With vdW-DF-cx, we obtain for HfZrPt2Se4Te4 (Cm) (remark: doubtful: it includes the strain energy of another functional's geometry) a formation enthalpy of -0.71 eV per atom.
With GGA-PBEsol, we obtain for GeOTi₂ (#160) a DOS within ~0.2 eV of E_F of 0.629 states/eV per atom and an avg. Fermi velocity v_F of 2.643 10⁵ m/s.
Calculations on PtTi₂ (#139) with EAM (force field) yield a lowest optical phonon frequency at Γ (imaginary shown as negative) of 156.6 cm⁻¹.
With vdW-DF3-opt1, we obtain for AlPdSn (#216) a DOS within ~0.4 eV of E_F of 0.328 states/eV per atom and a highest Gamma-point phonon wavenumber of the calculated cell of 232.7 cm⁻¹.
Calculations on Ge₃Si (#160) with r²SCAN yield a calculated lowest direct band-gap energy E_dir of 0.681 eV.
Calculations on BeCd4S5 (I-4m2) with PET-OMAD-S (machine-learned potential) yield a lowest optical phonon frequency at Γ (imaginary shown as negative) of 40.95 cm⁻¹.
With GGA-PBEsol, we obtain for AlRuTa (#107) (remark: without LO-TO splitting) a top zone-centre optical mode of 337 cm⁻¹.
With PET-MAD-S 1.6 (machine-learned potential), we obtain for AgCu₂I₄ (#111) ((001) plane strained biaxially by +2.4%, remaining dimensions unchanged) a strain-induced change in total energy of 5.518 meV per atom and an average in-plane stress (tensile positive) of 1.073 GPa.
With LDA, we obtain for FeZn (#221) an atomic volume of 11.3 A^3/atom.
Calculations on NaBrF2 (P63/mmc) (at 8 GPa) with GGA-PBEsol (remark: without LO-TO splitting) yield a top zone-centre optical mode of 575 cm⁻¹.
With PET-OMat-S (machine-learned potential), we obtain for Ag₂BeGeSe₄ (#82) an atomic volume of 23.6 A^3/atom.
Calculations on Li5Pt (P4/mmm) with PET-OMAD-S (machine-learned potential) (remark: without LO-TO splitting) yield a top zone-centre optical mode of 452 cm⁻¹.
With r²SCAN, we obtain for C₃Ge₂ (#119) (remark: without LO-TO splitting) a top zone-centre optical mode of 979 cm⁻¹.
With HSE, we obtain for CuPtRhTa (#216) a DOS within ~0.2 eV of E_F of 0.565 states/eV per atom and an avg. Fermi velocity v_F of 4.792 10⁵ m/s.
Calculations on Ca₂CdTe₅Zn₂ (#119) with PET-MAD-S 1.6 (machine-learned potential) yield an incompressibility of 36 GPa.
With HSE, we obtain for Ga₂GeRb₂Si (#187) (+3% isotropic strain within the (0001) plane) (remark: without LO-TO splitting) a top zone-centre optical mode of 316 cm⁻¹.
With DSH, we obtain for NbO₅V (#31) (+1.6% isotropic strain within the (001) plane) a calculated lowest direct band-gap energy E_dir of 4.812 eV.
With MACE-MPA-0 (machine-learned potential), we obtain for AgSi₃Sr (#42) an atomic volume of 19.9 A^3/atom.
With r²SCAN+rVV10, we obtain for CdNa₂SnTe₄ (#82) a harmonic average of the effective mass of holes over crystal directions of 0.442 m_0.
Calculations on FeV₂ (#164) (P = 2.5 GPa) with WC yield a DOS within ~0.2 eV of E_F of 0.597 states/eV per atom.
With HSE, we obtain for CsCdGaCl6 (P312) (on the lattice of CsPbGaCl6) a calculated energy band gap of 4.47 eV.
Calculations on ZrTaAl (Imma) with GGA-PBEsol yield an incompressibility of 140 GPa.
Calculations on KNaAsH (P3m1) with GGA-PBEsol (remark: without LO-TO splitting) yield a top zone-centre optical mode of 1868 cm⁻¹.
Calculations on AgAlF₆In₂ (#225) with r²SCAN yield a m_e* of 0.53 m_0.
With HSE, we obtain for HgMg₃Pb₂S₆ (#156) (cell parameters taken from Mg₃Cd₂HgS₆) (remark: without LO-TO splitting) a top zone-centre optical mode of 413 cm⁻¹.
With WC, we obtain for As₂Ni₂Sr (#139) ((100) plane strained biaxially by +3%, remaining dimensions unchanged) a DOS within ~0.2 eV of E_F of 0.610 states/eV per atom.
Calculations on Cd₃S₂Se (#115) with GGA-PBEsol yield a formation enthalpy of -0.61 eV per atom.
Calculations on FeHf₂Mo (#225) with LDA yield a lowest optical phonon frequency at Γ (imaginary shown as negative) of 157.2 cm⁻¹.
Calculations on BCd₂Cl₂O₃Rb (#155) with r²SCAN+D3(BJ) yield a m_e* of 0.53 m_0.
With PET-OMat-S (machine-learned potential), we obtain for FeZn₂Zr₃ (#123) a modulus of rigidity (Hill average) of 25.94 GPa, a VRH-averaged elastic modulus E of 72.21 GPa, a C11 of 151.0 GPa, a C12 of 88.39 GPa, a C13 of 99.61 GPa and a C33 of 128.1 GPa.
Calculations on AlBP2 (P3m1) with LC-ωPBE yield a calculated energy band gap of 5.69 eV.
Calculations on CaLaAu4 (Imm2) with PET-OMat-S (machine-learned potential) yield an atomic volume of 23.7 A^3/atom.